LiInCl4 [#166] (pressurized to 6 GPa) was studied in PET-OMAD-S (machine-learned potential) (remark: without LO-TO splitting), where its highest zone-center phonon frequency equals 404 cm-1. Au4NCl [I-4m2] was studied in PET-OMAD-S (machine-learned potential) (remark: without LO-TO splitting), where its highest zone-center phonon frequency equals 471 cm-1.